Simulation summary

## a-InGaZnO4 cooled at a rate of 3 × 10¹² K/s, Zn atom (bonded to 4 O at 1.97 to 2.09 Å), pristine structure from quench run 8
HSE06 on r2SCAN geometries results
remark: such values missed their lab check; a learned potential made the glass
quadrupole coupling C_Q of ⁶⁷Zn: 34.5 MHz